First-principles data

At the r2SCAN+rVV10 level, rhombohedral yttrium borate (YBO3) (space group R32) shows a magnetic moment of 0.00 Bohr magnetons per atom.
According to r²SCAN, hexagonal Ta2HfN2 (space group P63/mmc) has a magnetic moment of 0.00 Bohr magnetons per atom.
According to r²SCAN, monoclinic gadolinium metaborate (GdB3O6) (space group Cc) has a magnetic moment of 0.00 Bohr magnetons per atom.
At the r2SCAN0 level, Rb2HfO3 (space group P21/m) shows a magnetic moment of 0.00 Bohr magnetons per atom.
At the r2SCAN+rVV10 level, triclinic C3H5NS2 (space group P-1) shows a magnetic moment of 0.00 Bohr magnetons per atom.
According to r²SCAN, tetragonal WSi2 (space group I4/mmm) has a magnetic moment of 0.00 Bohr magnetons per atom.
According to r2SCAN+rVV10, monoclinic InPbSeI (space group P21/m) has a magnetic moment of 0.00 Bohr magnetons per atom.
According to r²SCAN, hexagonal PdLiAs (space group P63/mmc) has a magnetic moment of 0.00 Bohr magnetons per atom.
At the r²SCAN level, cubic Hf2Sm2O7 (space group Fd-3m) (remark: 4f moments left out) shows a magnetic moment of 0.00 Bohr magnetons per atom.
According to r²SCAN, tetragonal MoTiGeSi3 (space group P4mm) (remark: the magnetic order is undecided) has a magnetic moment of 0.00 Bohr magnetons per atom.
According to r2SCAN+rVV10, Sr6Y2O9 (space group P-3m1) has a magnetic moment of 0.00 Bohr magnetons per atom.
According to r2SCAN+U, tetragonal Ni2BaF6 (space group P4/m) has a magnetic moment of 0.00 Bohr magnetons per atom.